reduced-density amorphous InGaZnO$_{4}$ (ρ = 5.53 g cm⁻³), O atom (bonded to 3 In; 3.49 Å from the defect) at an O vacancy (charge 0; the missing O was bonded to 2 In and 2 Ga; nearest metals Ga at 1.7 Å, In at 1.8 Å, In at 2.4 Å, Ga at 2.5 Å and In at 3.3 Å) by LAK on r2SCAN geometries (remark: such values missed their lab check; a learned potential made the glass; the sign means little, as η is near 1) -> quadrupole coupling C_Q of ¹⁷O 4.46 MHz